Calculated properties

Formula, Symmetry, System, Functional, Remark, Result
dissociation of adsorbed BBB into adsorbed B2 and B on the Al/Rh-terminated RhAl(110) surface, -, -, harmonic transition-state theory on r2SCAN+rVV10//rev-vdW-DF2, "the same calculation in rev-vdW-DF2 missed its lab check on barriers; the barrier may be too low, as DFT didn't follow the whole path", log10 of the forward rate coefficient in s⁻¹ at 200 °C 0.5; log10 of the forward rate coefficient in s⁻¹ at 300 °C 2.6; log10 of the forward rate coefficient in s⁻¹ at 400 °C 4.2; log10 of the reverse reaction rate per site in s⁻¹ at unit coverages and 300 °C 6.8
elementary step NbI5* + SiH3* → NbI4* + SiH3I* on Si-terminated NbSi2(10-12), -, -, harmonic transition-state theory on rev-vdW-DF2, "this method missed its lab check on barriers; only an estimate, as no saddle converged", log10 of the forward reaction rate per site in s⁻¹ at unit coverages and 200 °C 4.0; log10 of the forward reaction rate per site in s⁻¹ at unit coverages and 300 °C 5.5; log10 of the forward reaction rate per site in s⁻¹ at unit coverages and 400 °C 6.6
bixbyite In2O3, Ia-3, "Ga on In's site next to interstitial H, charge +1, C1 symmetry, local vibrational mode: the 2nd highest of 4, a bend or wag of H across its bond to O", DFT (r2SCAN), -, "proportion of the vibrational mode's kinetic energy localised on the hydrogen of the defect 0.95; modal KE fraction (O neighbour, 0.98 Å from defect H) 0.03; angle between ⟨100⟩ and the displacement of the defect H atom 27 °"
the reaction MoHCp(CO)3* → MoHCp(CO)2* + CO* on Mo(110), -, -, harmonic transition-state theory on rev-vdW-DF2, this method missed its lab check on barriers; it probably has a faster way to split, log10 of the forward rate coefficient in s⁻¹ at 200 °C 12.3; log10 of the forward rate coefficient in s⁻¹ at 300 °C 12.4; log10 of the forward rate coefficient in s⁻¹ at 400 °C 12.4; log10 of the reverse reaction rate per site in s⁻¹ at unit coverages and 300 °C 6.1; log10 of the probability of reaction per surface impingement from the gas at 300 °C 0.0
pristine iridium (111) substrate, -, "surface Ir atom (bonded to 9 Ir, and to Cl and Si of the adsorbate; 0.1 Å above the adsorbate-free surface's top heavy atom) beside reacted SiHCl3 (split into Cl2Si (on Ir), H (on Ir) and Cl (on Ir)), adsorbate coverage of 0.98 per nm²", r2SCAN ΔSCF on r2SCAN+rVV10 geometries, "its lab check passed, but had no case like this; other products may be lower", "binding energy of the Ir 4f7/2 photoemission line (zero at the Fermi level, calibrated using one measured line) 60.46 eV; ΔE_B(Ir 4f7/2) relative to the substrate line -0.34 eV; Ir 4f7/2 XPS shift due to initial-state effects, measured from the substrate's own peak -0.32 eV; ΔBE_final(Ir 4f7/2) vs. substrate peak -0.02 eV"
a-Ga2O3, -, "Ga atom (neighbours O at 1.85, 1.86, 1.89, 1.95 and 2.31 Å; nearest metal Ga at 2.96 Å; 2.68 Å from the defect) at interstitial H (charge 0; as unbonded H; nearest metals Ga at 2.4 Å, Ga at 2.4 Å, Ga at 2.5 Å, Ga at 2.7 Å and Ga at 3.0 Å)", LAK on r2SCAN geometries, a learned potential made the glass; the isotropic part lacks core polarization; this form is never the stable one in HSE06, isotropic component of the ⁶⁹Ga hyperfine coupling tensor -28.4 MHz; ⁶⁹Ga hyperfine tensor principal component with the smallest absolute value -27.5 MHz; gallium-69 principal hyperfine parameter A of intermediate magnitude -28.2 MHz; largest-magnitude principal component of the gallium-69 hyperfine interaction -29.6 MHz
Ta3Ru5B2, P4/mbm, r2SCAN structure, DFT (r2SCAN), -, mean Fermi velocity v_F 5.75 ×10⁵ m/s
gaseous SiFClBrI, -, name: bromochlorofluoroiodosilane, ωB97M-V//ωB97X-D3(BJ), -, positive-ion energy change on relaxing from the neutral's geometry -0.38 eV
CH3NCH2 on the Si-terminated (111) surface of NiSi2, -, -, detailed balance with unit sticking on rev-vdW-DF2, this method missed its lab check on binding energies, log10 k_des (s⁻¹) at 200 °C 3.8; log10 k_des (s⁻¹) at 300 °C 6.1; log10 k_des (s⁻¹) at 400 °C 7.8
"AlN(10-10), with one NH2 on each top Al and one H on each top N", -, "band of the antisymmetric N-H stretch of weakly hydrogen-bonded NH2 bonded to Al (4 modes per cell) at the reacting site after the step N-H* + MoO2Cl2 → N-MoO2Cl* + HCl, 0.9 nm² cell", DFT (PBEsol), the product may have lower forms, intensity-weighted centroid of the harmonic frequencies 3424 cm^-1
H-passivated Si(100)-2×1 surface made up of H–Si–Si–H dimers, -, "band of the bend of SiH bonded to three Si (8 modes per cell) at the reacting site after the step Si-H* + MoCl5 → Si-MoCl4* + HCl, supercell cross-section 1.2 nm²", r2SCAN+rVV10, the product may have lower forms, min. harmonic freq. in the band 595 cm^-1; maximum harmonic wavenumber among the band's modes 651 cm^-1
"H interstitial (H_i) near the interface, m-HfO2(001) on a-SiO2", -, "site in a-SiO2 at 3.2 Å from interface no. 2, bound to 1 O in the +1 state and to 1 Si in the -1 state", TASK, one site in one model; its depth differs with its charge; the same calculation in HSE06 missed its lab check, ε(+1/-1) − E_VBM (monoclinic HfO2) 4.08 eV
gas-phase dissociative ionization e⁻ + Hhfac → hfac + H⁺ + 2 e⁻, -, "parent molecule: hexafluoroacetylacetone (enol), hfac: the neutral radical of the hexafluoroacetylacetonato ligand", PBE0-D3(BJ)//ωB97X-D3(BJ), -, thermodynamic threshold energy at 0 K 17.78 eV
Ti, P63/mmc, Mn migration by the interstitial mechanism, optB86b-vdW on r2SCAN geometries, not checked against measurements, "solution energy at the highest saddle point, relative to bulk Mn 1.34 eV"
ordered Hf0.5Zr0.5O2, P21, "S_O, chemically ordered alloy, host site 2a with 2 Zr/1 Hf/1 O coordination, d_avg = 2.21 Å", hybrid DFT (HSE06), a charge may not be stable, ZPL (h⁺ capture at q = -1) 5.36 eV; E_rel (h⁺ capture at q = -1) 0.69 eV; avg. phonon energy (h⁺ capture at q = -1) 69 meV; Huang–Rhys factor (lower bound) for hole capture in the -1 charge state 9.9; classical barrier for nonradiative hole capture in charge state -1 7.90 eV; peak emission energy E_em for hole capture at charge -1 (if radiative) 4.67 eV
N_O in a-InGaZnO4 (cooling rate 270 K/ps), -, "O site with bonds of 1.84 Å to Ga, 1.98 and 2.15 Å to Zn and 2.20 Å to In before substitution", hybrid DFT (HSE06), "a learned potential made the glass; not checked against measurements, and a related check on crystals missed; a single hole may be bound too weakly; one site in one model", charge-state transition level (+/0) under the CBM 1.27 eV; charge-state transition level (0/-) under the CBM 1.05 eV; charge-state transition level (+/0) referenced to the VBM 1.25 eV; charge-state transition level (0/-) referenced to the VBM 1.48 eV
the gas-phase dissociation Mo(CO)4(N2) → Mo(CO)4 + N2, -, -, B2GP-PLYP-D3(BJ)//ωB97X-D3(BJ), not checked against measurements, ΔE_diss(0 K) 0.90 eV
amorphous oxide with a metal composition of In:Ga:Zn = 2:3:1, -, "O atom (bonded to 1 Ga and 3 Zn; 3.22 Å from the defect) at an O vacancy holding one H (charge +1; as H on metal; the missing O was bonded to 1 In, 2 Ga and 1 Zn; nearest metals Ga at 2.0 Å, Ga at 2.2 Å, Zn at 2.2 Å, In at 2.6 Å and Ga at 2.9 Å)", DFT (r2SCAN), such values missed their lab check; a learned potential made the glass; includes a lasting rearrangement of the glass, ¹⁷O QCC (C_Q) -1.65 MHz; quadrupolar asymmetry 0.36
SiGe (F-43m) with Bi on 0.926% of the Ge sites (2.2×10²⁰ cm⁻³), -, "ordered alloy, periodic array of neutral dopants, at the undoped r2SCAN lattice, no spin-orbit coupling", LAK on r2SCAN geometries, the same calculation in HSE06 missed its lab check, "electron effective mass from the plasma frequency (undoped host, rigid bands, same n) 0.319 m₀; unscreened plasma energy of the undoped host in the rigid-band approximation at the same electron concentration 0.968 eV"
reaction HI* → H* + I* on Al/Ni-terminated NiAl(110) precovered with 4.3 I per nm², -, cell cross-section 0.94 nm^2, r2SCAN+rVV10//rev-vdW-DF2, not checked against measurements, reaction energy with each species adsorbed separately -1.25 eV
Cd-for-Sn substitution in a freestanding 1T-phase SnS2 monolayer, -, -, rev-vdW-DF2, -, most stable charge state for E_F at midgap 0.00 e
gas-phase EI fragmentation pathway RhBr(CO)3 + e⁻ → Rh(CO)3 + Br⁺ + 2e⁻, -, -, CCSD(T)//ωB97X-D3(BJ), not checked against measurements, thermodynamic threshold energy at 0 K 14.94 eV
isolated system of one neutral carbon atom and one neutral rubidium atom, -, "lowest-energy state found, classical scattering from the repulsive branch, C incident on Rb at rest, as a function of laboratory energy", scalar-relativistic r2SCAN, not checked against measurements, stopping cross section due to elastic nuclear collisions at 114 eV 63.7 eV Å²; stopping cross section due to elastic nuclear collisions at 342 eV 107 eV Å²; stopping cross section due to elastic nuclear collisions at 1141 eV 159 eV Å²; stopping cross section due to elastic nuclear collisions at 3422 eV 202 eV Å²
tetragonal (P4mm) PbTiO3(001) sandwiched between short-circuited Al(001) electrodes, -, "17 cation planes thick, ending in TiO2, fcc Al strained to fit the film, abrupt single-domain model", r2SCAN+rVV10, "this method missed its lab check; sensitive to the k-mesh; carriers spilled into the film in r2SCAN+rVV10, so barriers and fields reflect a pinned band edge, not the interface; includes any change in the interface's bonding", n-type SBH difference between polarization states (away from minus toward the electrode) 0.16 eV; thick-film-scaled change in the interfacial barrier E_C − E_F on ferroelectric switching (P away from minus toward the electrode) 0.17 eV; effective screening length λ 0.008 angstrom